Computed values

When Si at the Σ11 (113)[1-10] symmetric tilt grain boundary in fcc Rh (substituting for Rh 2.3 Å from the boundary plane, one solute atom per 0.84 nm²) is calculated with r²SCAN (remark: this method missed its lab check), the segregation energy from a substitutional site in bulk Rh (negative if bound) is 0.06 eV.